Simulation summary

Compound & Space group & System & Functional & Remark & Result \\
\hline
bare α-quartz SiO2(0001), closed by siloxane bridges & - & band of the Si-O stretch of O bonded to Hf and Si (mixed with the motion of the slab's own bonds; one mode per cell) at the reacting site after the step HfCl4 → HfCl3* + Cl*, 1.4 nm² cell & r2SCAN+rVV10 & such values missed their lab check in r2SCAN+rVV10; the product may have lower forms & harmonic frequency ω 1014 cm^-1 \\
hydroxylated monoclinic HfO2(-111), with 2.3 terminal OH and 2.3 bridging OH per nm² & - & band of the bend of OH bonded to two Hf (the 3rd highest in wavenumber of 3 such; one mode per cell) at the reacting site after the step OH* + EtSH → SEt* + H2O, 1.3 nm² cell & r2SCAN+rVV10 & such values missed their lab check in r2SCAN+rVV10; the product may have lower forms & harmonic frequency ω 789 cm^-1; harmonic wavenumber with deuterium substituted for hydrogen 586 cm^-1 \\
otherwise H-covered Si(110) & - & gain peak (mostly the Ge-H stretch of GeH bonded to Ge and two Si) in the infrared difference spectrum (after less before, reacting groups only, field normal to the surface, 20 cm-1 line width) of the step SiH2Cl2(g) → SiHCl2* + H* (at two bonded surface atoms (bare Ge and bare Ge)), 1.3 nm² cell & r2SCAN+rVV10 & the product may have lower forms & harmonic frequency ω 2072 cm^-1 \\
NH$_2$/NH-terminated β-Si$_3$N$_4$(0001) (6.0 NH$_2$ nm⁻², 6.0 NH nm⁻²) & - & gain peak (mostly the bend of NH bonded to two Si; the higher in wavenumber of 2 such) in the infrared difference spectrum (after less before, reacting groups only, field normal to the surface, 20 cm-1 line width) of the step N-H* + SiMe2(NMe2)2 → N-SiMe(NMe2)2* + CH4, 1.5 nm² cell & r2SCAN+rVV10 & such values missed their lab check in r2SCAN+rVV10; the product may have lower forms & harmonic frequency ω 1231 cm^-1 \\
4H-SiC & P6$_3$mc & H–C complex (H$_\text{i}$–C$_\text{Si}$), 4H polytype, charge +1, Cs symmetry, local vibrational mode: the 6th highest of 6, mostly of atoms other than the defect's H and C, in a phonon gap & r2SCAN & its lab check passed, but had no case like this & harmonic frequency ω 658 cm^-1; wavenumber ν̃ in the harmonic approximation (C-13 replacing one C-12 atom 1.53 Å away from the defect's C) 646 cm^-1 \\